Computed values

formula, symmetry, system, theory, remark, result
clean Ru(0001) surface, -, "bis(acetylacetonato)dicarbonylruthenium adsorbed on a full inhibitor layer of aniline (bound by aniline → C6H6N* + ½ H2; 1.9 per nm²), 1.57 nm² surface unit cell", r²SCAN+rVV10, not checked against measurements, E_ads of the molecule (negative = bound) -2.62 eV
gas-phase dissociative ionization e⁻ + i-Si4H10 → Si(SiH3)3⁺ + H + 2 e⁻, -, -, CCSD(T)//ωB97X-D3(BJ), not checked against measurements, thermochemical threshold at 0 K 10.83 eV
6-atom tantalum cluster on an unsupported MoS2 monolayer with one out of 16 upper-layer S atoms missing, -, energetically best arrangement flat on the substrate, r²SCAN+rVV10, the flat form isn't level, "d_min(Ta-Ta) in the cluster 2.56 Å; nearest-neighbor distance to a surface S atom 2.32 Å; sum of the Bader charges of the cluster atoms 3.98 e; total Hirshfeld spin moment of the cluster 0.1 μ_B; cluster–support adhesion energy, E_adh (gas-phase cluster fixed in the adsorbed geometry as reference, positive for binding) 13.87 eV"
"Ge(100)-(2×1), with one H on each dimer atom", -, "PCl3 adsorbed, 1.28 nm² cell", ωB97M-V//r²SCAN+rVV10, not checked against measurements, E_ads of the molecule (negative = bound) -0.42 eV
CaF2, Fm-3m, "vacancy of Ca next to interstitial H, in its lowest form at each charge", DFT-r2SCAN, the supercell may bias an open shell's anisotropy; not checked against measurements, "algebraically smallest eigenvalue of Pij, the elastic dipole tensor, in the 0 charge state (positive if the crystal expands) -3.5 eV; P2 (q = 0), elastic dipole tensor eigenvalue with P1 ≤ P2 ≤ P3 (positive for expansion) 4.8 eV; highest principal component of the elastic dipole tensor, P_max (charge state 0, positive for expansion of the host) 5.0 eV"
the gas-phase dissociative electron attachment e⁻ + HfOCl → HfO⁻ + Cl, -, -, PBE0-D3(BJ)//ωB97X-D3(BJ), not checked against measurements, thermochemical threshold at 0 K 3.71 eV
Co(C2H3N3)(H2O)5²⁺ (aq), -, "octahedral, quartet, ligand bound by 1 ring N, protonated at ring N; ligand, in any protonation state: 1,2,4-triazole", B3LYP-D4/C-PCM with 12 explicit outer waters, -, average distance between Co and the coordinating ring N of the ligand 2.108 Å; mean Co–O(water) bond distance 2.158 Å; nHB donated to outer-shell waters 11; number of H-bonds accepted from outer-shell waters 5
the gas-phase reaction Nb(NtBu)(NEt2)3 + H2O → Nb(NtBu)(NEt2)2(OH) + HNEt2, -, -, PBE0-D3(BJ), -, absolute value of the TS imaginary frequency 557 cm^-1; RTS(O-H) for bond breaking 1.117 Å; RTS(Nb-N) for bond breaking 2.243 Å; N-H distance of the forming bond at the TS 1.409 Å; Nb-O distance of the forming bond at the TS 2.337 Å